{"formula": "monoclinic HfO2", "sg": "P21/c", "case": "Sn on Hf's site next to a vacancy of O, on the O site with 3 Hf neighbours at a mean 2.08 Å, net spin 1 μB at charge +1 and 0 μB at charge 0", "xc": "HSE06", "remark": "one charge is never the lowest (negative U); such energies were too low in their lab check", "vertical transition energy for radiative electron capture, initial charge state +1 [eV]": 1.61, "vertical absorption energy for exciting an electron from the defect at charge 0 to the conduction band [eV]": 4.34}